First-principles data

Q: What does r²SCAN+rVV10 give for As2Po (P-3m1, No. 164)?
A: The N(E_F) with SOC is 0.09 per eV per atom.

Q: What does r²SCAN give for Y2Rh5InB2 (P4/mbm, No. 127)?
A: The Rh–B nearest-neighbor distance is 2.22 Å, the Y–B nearest-neighbor distance is 2.76 Å and the Rh–In nearest-neighbor distance is 2.79 Å.

Task: estimate the r²SCAN result for Y7S8 (Fm-3m, No. 225).
Answer: ε_2^inter(3 eV) 0.48 and ε_2^inter(5 eV) 3.4

Q: What does r²SCAN give for Ga2TiO5 (C2/c)?
A: The ratio of bulk modulus to shear modulus is 2.49, the longitudinal speed of sound is 7.83 km s⁻¹, the shear sound velocity is 4.00 km s⁻¹, the average elastic wave velocity v_m is 4.49 km s⁻¹, the T_Debye is 617 K and the minimum lattice thermal conductivity is 1.9 W/(m K).